DFT results

solid Hf(C7H7)(C5H5) (C7H7 has SMILES C1=CC=C[CH-]C=C1), molecular crystal, space group Pnma, 4 formula units per primitive cell, hypothetical packing copied from the Zr analogue
functional: r²SCAN+rVV10//rev-vdW-DF2
remark: the same calculation in rev-vdW-DF2 missed its lab check on differences between like compounds
static sublimation energy (no vibrations): 113.8 kJ/mol
sublimation enthalpy at 298 K: 107.8 kJ/mol

the gas-phase dissociative ionization e⁻ + SiHF → SiH + F⁺ + 2 e⁻
functional: PBE0-D3(BJ)//ωB97X-D3(BJ)
remark: not checked against measurements
thermochemical threshold energy at 0 K: 23.38 eV

a-In–Ga–Zn–O with cation ratio In:Ga:Zn = 3:1:1, O atom (bonded to 2 In and 1 Ga; 2.97 Å from the defect) at an O vacancy holding two H (charge +2; as one H on metal and a hydroxyl; the missing O was bonded to 1 In and 3 Zn; nearest metals In at 2.0 Å, Zn at 2.1 Å, Zn at 2.3 Å, Zn at 2.8 Å and Zn at 3.1 Å)
functional: HSE06 on r²SCAN geometries
remark: such values missed their lab check; a learned potential made the glass
quadrupole coupling C_Q of ¹⁷O: 3.37 MHz

amorphous InGaZnO4 of low density (5.53 g/cm³), O atom (bonded to 1 In, 1 Ga and 2 Zn; 2.71 Å from the defect) at an O vacancy (charge 0; the missing O was bonded to 1 In, 1 Ga and 1 Zn; nearest metals Zn at 1.4 Å, Ga at 1.7 Å, In at 1.9 Å, Zn at 2.8 Å and Zn at 3.4 Å)
functional: r2SCAN
remark: such values missed their lab check; a learned potential made the glass
quadrupole coupling C_Q of ¹⁷O: -2.98 MHz
field-gradient asymmetry η: 0.49

interstitial N at the Σ11 (113)[1-10] symmetric tilt grain boundary in L12 Al3Sc, segregant areal density 1.81 nm^-2
functional: LAK + Landauer transport
remark: the same calculation in r2SCAN missed its lab check on pure metals' clean boundaries; may not be converged
specific resistance added to the clean boundary's: -0.030 fΩ m²
specific resistance: 1.74 fΩ m²
mean electron reflection probability: 49.9 %
Landauer conductance per area: 0.2861 ×10¹⁵ S/m²

a-In–Ga–Zn–O with cation ratio In:Ga:Zn = 10:1:1, mean spectrum of 8 random O atoms, quenched, defect-free, sample ID 2, 1 eV broadening applied, energy calibrant: measured ZnO peak
functional: r²SCAN with a full core hole
remark: such values missed their lab check; a learned potential made the glass
onset of the O K-edge absorption (where the cross-section reaches 0.25 Mb): 531.45 eV
centroid of the O K-edge absorption (over 528 to 548 eV): 538.20 eV
peak energy of the O K-edge absorption (1st of 2 peaks): 533.6 eV
peak energy of the O K-edge absorption (2nd of 2 peaks): 538.0 eV

surface reaction SiH2CH3_ads → CH3_ads + SiH2_ads on tetragonal WSi2(112), Si termination
functional: harmonic transition-state theory on optB88-vdW//rev-vdW-DF2
remark: the same calculation in rev-vdW-DF2 missed its lab check on barriers
log10 of the forward rate constant in s⁻¹ (200 °C): 1.4
log10 of the forward rate constant in s⁻¹ (300 °C): 3.2
log10 of the forward rate constant in s⁻¹ (400 °C): 4.4
log10 of the backward rate constant in s⁻¹ (300 °C, per site at unit coverages): 0.5

cathodic reaction of [PtCl3(OH)2(H2O)]⁻ with 2 H⁺ and 2 e⁻ to give [PtCl3(H2O)]⁻ and 2 H2O in aqueous media
functional: ωB97M-V/SMD//B3LYP-D4 with no outer waters
remark: this method missed its lab check; the method's mean absolute error on like measurements is 0.49 V; a species may have a lower form
standard reduction potential vs SHE: 1.27 V